DFT results

## H-covered Si(110), reaction H* + H* → H2(g) (recombinative desorption) at two bonded surface atoms (Si-H and Si-H), 1.25 nm² cell
transition-state theory on HSE06-D3(BJ)//r²SCAN+rVV10 with a CCSD(T) cluster correction results
remark: r2SCAN+rVV10 missed its lab check on barriers
log10 of the rate coefficient for crossing the barrier, in s⁻¹, at 400 °C: -9.0
log10 of the rate coefficient for crossing the barrier, in s⁻¹, at 600 °C: -3.8
log10 of the rate coefficient for crossing the barrier, in s⁻¹, at 800 °C: -0.6
log10 of the rate coefficient for crossing the barrier, in s⁻¹, at 1000 °C: 1.7

## otherwise clean Si(001)-2×1, with its top three layers of Ge, reaction Cl* + H* → HCl(g) (recombinative desorption) at the two atoms of one dimer (Ge-Cl and Ge-H), 2.36 nm² slab cell
transition-state theory on RPBE//r²SCAN+rVV10 results
remark: r2SCAN+rVV10 missed its lab check on barriers
log10 of the rate coefficient for crossing the barrier, in s⁻¹, at 400 °C: 1.4
log10 of the rate coefficient for crossing the barrier, in s⁻¹, at 600 °C: 4.2
log10 of the rate coefficient for crossing the barrier, in s⁻¹, at 800 °C: 5.9
log10 of the rate coefficient for crossing the barrier, in s⁻¹, at 1000 °C: 7.1